{"formula": "monoclinic WVSiGe₃", "sg": "Cm", "xc": "DFT-r2SCAN", "mean V-site bond distance (CN = 10) [Å]": 2.644}